Computed values

According to LDA, a (110)-oriented tetragonal Rh-Pt compound RhPt4 surface [I4/m] (4.4 Å slab) has a work function of 5.76 eV.
At the HISS level, a (100)-oriented tetragonal Ti-Co compound Ti4Co surface [I4/m] (3.5 Å slab) (remark: doubtful: it includes the strain energy of another functional's geometry) shows a surface energy of 2.35 J/m².
At the DD-RSH-CAM level, Ga6PAs3Sb2 [C2] shows a theoretical widest gap near the Fermi level of 0.943 eV and a theoretical gap between filled and empty levels of 0.943 eV.
At the r2SCAN level, trigonal HfB2 (hafnium boride) [P-3m1] shows a lattice constant a of 3.136 Å and a lattice constant c of 3.481 Å.
According to PBEsol, trigonal La9In3N2 (lanthanum indium nitride) [P-3m1] has a density of states within about 0.4 eV of the Fermi level of 0.900 states/eV per atom.
At the HSE06+D3(BJ) level, substitutional P on the O site (PO) in tetragonal MoOCl4 [I4] (substitution level 1/4) (remark: doubtful: the cell's symmetry or starting geometry may have kept it from a lower structure) shows a theoretical gap between filled and empty levels of 0.717 eV.
At the MACE-MPA-0 (machine-learned potential) level, a (10-10)-oriented rhombohedral AcOH surface [R-3m] (7.2 Å slab) shows a surface energy of 0.91 J/m².
According to MACE-MPA-0 (machine-learned potential), a (010)-oriented orthorhombic PtSbSe surface [Pmn21] (5.2 Å slab) has a surface energy of 1.13 J/m².
According to HSE06, MgAlGaS2Se2 [P1] has an electron effective mass of 0.26 electron masses.
At the r2SCAN level, a neutral B interstitial in LaScNi10 [Pmmm] (24-atom cell) shows a largest shift of a host atom of 1.653 Å.
At the PBEsol level, a neutral Mo vacancy (site 3 of 3) in Ta6Mo5Co [Immm] (24-atom cell) shows a density of states within about 0.4 eV of the Fermi level of 0.711 states/eV per atom.
At the HSE06 level, substitutional Sb on the Bi site (SbBi) (8-fold site) in tetragonal Ca-Cu-Bi compound CaCuBi2 [P4/nmm] (substitution level 1/16) shows a substitution energy of -0.06 eV.
At the LDA level, orthorhombic Ti-Mo compound TiMo [Pmmn] shows a theoretical band gap of 0.00 eV.
According to LDA, BaNi4O8 [R-3m] has a density of states within about 0.4 eV of the Fermi level of 0.742 states/eV per atom, a spin polarisation near the Fermi level of 41.77 % and a largest spin moment on one atom of 0.539 μB.
According to r2SCAN, orthorhombic Cd2Hg3S3Se2 [Imm2] has a volume of 27.1 Å³ per atom.
According to sX-LDA, the (11-20) surface of rhombohedral Mg3N2 (magnesium nitride) [R-3c] (8.1 Å slab) has an electron affinity of 2.47 eV.